Simulation summary

Within r²SCAN+rVV10, CF2 adsorbed on chlorinated monoclinic HfO2(-111), with 2.3 terminal Cl and 6.9 bridging Cl per nm² (coverage 0.76 per nm², intact) (remark: at best metastable, as a reacted form is lower in r2SCAN+rVV10) is found to have a shortest bond from adsorbate C to surface Hf of 2.41 Å and a largest C-F bond length change, adsorbed minus free molecule of -0.012 Å.
the gas-phase reaction Ga(iPr-amd)3 → Ga(iPr-amd)2 + iPr-amd (iPr-amd: N,N'-diisopropylacetamidinato) was studied in a collision-limit estimate on PBE0-D3(BJ) (remark: not checked against measurements), where its upper limit of log10 k∞ (k∞ in s⁻¹) at 200 °C equals -15.3, its upper limit of log10 k∞ (k∞ in s⁻¹) at 300 °C equals -8.7 and its upper limit of log10 k∞ (k∞ in s⁻¹) at 400 °C equals -4.1.
Within r²SCAN+rVV10, P42/nmc-phase HfO2 whose cation sites are 18.8% Lu and whose O sites are 4.69% vacant, the vacancies compensating the dopant (stress-free, one quasi-random Hf26Lu6O61 cell) (remark: the tetragonal cell is distorted, and is tetragonal only on average; nearer to cubic than to tetragonal) is found to have an effective coordination number of lutetium of 7.3, an average length of bonds to Lu of 2.276 Å, an effective coordination number of hafnium of 6.8, an average length of bonds to Hf of 2.140 Å, an effective coordination number of oxygen of 3.6 and an average length of bonds to O of 2.160 Å.
Within r²SCAN+rVV10//rev-vdW-DF2, H atom transfer from adsorbed C2H5 to the Al-terminated Al3Ta(110) surface, leaving C2H4* (remark: the same calculation in rev-vdW-DF2 missed its lab check) is found to have an activation energy (E_a) relative to the adsorbed reactant state of 1.37 eV.